First-principles data

Crystal  Symmetry  Theory  Result  expt.
AuMgAgGeTe₄  I-4, tetragonal  DFT (r2SCAN)  mass density 5.99 g cm⁻³; atomisation energy per atom 2.91 eV/atom  -
TlAl3As4  Pmn21  r²SCAN+rVV10  mass density 5.00 g cm⁻³; energy above the convex hull of competing phases 40 meV/atom; atomisation energy per atom 3.65 eV/atom  -
Au₄HgMgO₈  P2/c, monoclinic  DFT (r2SCAN)  mass density 10.75 g cm⁻³; energy above the convex hull of competing phases 14 meV/atom; atomisation energy per atom 3.38 eV/atom  -
AlMo₃Ge₃Si₂  C2, monoclinic  DFT (r2SCAN)  mass density 7.52 g cm⁻³; energy above the convex hull of competing phases 42 meV/atom; total density of states (TDOS) at E_F 0.32 per eV per atom  -
ZrNH  Pnma  DFT (r2SCAN)  mass density 6.39 g cm⁻³; energy above the convex hull of competing phases -22 meV/atom; atomisation energy per atom 5.59 eV/atom  -
TcTe₂  C2/m, monoclinic  vdW-DF-cx  mass density 8.11 g cm⁻³; energy above the convex hull of competing phases 85 meV/atom; total density of states (TDOS) at E_F 0.34 per eV per atom  TcTe2 (monoclinic): density 7.89 g/cm³ (single crystal, X-ray density)
TiZnN₂  P3m1, trigonal  DFT (r2SCAN)  mass density 5.54 g cm⁻³; energy above the convex hull of competing phases 44 meV/atom; atomisation energy per atom 4.95 eV/atom  -
Ca3YMg2C6P4  P3m1  DFT (r2SCAN)  mass density 2.67 g cm⁻³; atomisation energy per atom 5.37 eV/atom; total density of states (TDOS) at E_F 0.146 per eV per atom  -
Nb₄Cu₂O₁₁  Cc, monoclinic  r²SCAN+U  mass density 5.34 g cm⁻³  -
PbTlAuPd  P3m1, trigonal  DFT (PBEsol)  mass density 13.11 g cm⁻³; energy above the convex hull of competing phases 38 meV/atom; total density of states (TDOS) at E_F 0.50 per eV per atom  -
fluorite-type ScH₂  Fm-3m, cubic  DFT (r2SCAN)  mass density 2.89 g cm⁻³; energy above the convex hull of competing phases -33 meV/atom; atomisation energy per atom 3.64 eV/atom; total density of states (TDOS) at E_F 0.22 per eV per atom  density 2.851 g/cm³ (CaF2 type, 298 K)
Zn₂GeSe₄  I-42m, tetragonal  r²SCAN+rVV10  mass density 5.14 g cm⁻³; energy above the convex hull of competing phases 5 meV/atom; atomisation energy per atom 3.20 eV/atom  -
trirutile Fe₂LiF₆  P4₂nm, tetragonal  r²SCAN+U  mass density 3.82 g cm⁻³; energy above the convex hull of competing phases -6 meV/atom  -
Cu₇S₃Cl₄  P3m1, trigonal  DFT (r2SCAN)  mass density 4.32 g cm⁻³; energy above the convex hull of competing phases 4 meV/atom; atomisation energy per atom 3.44 eV/atom; total density of states (TDOS) at E_F 0.65 per eV per atom  -
Na3BeF5  I4/mcm  DFT (r2SCAN)  mass density 2.91 g cm⁻³; energy above the convex hull of competing phases 26 meV/atom; atomisation energy per atom 4.43 eV/atom  -
ZrO  Pm-3m, cubic  DFT (r2SCAN)  mass density 6.28 g cm⁻³; energy above the convex hull of competing phases 231 meV/atom; atomisation energy per atom 6.94 eV/atom; total density of states (TDOS) at E_F 0.78 per eV per atom  -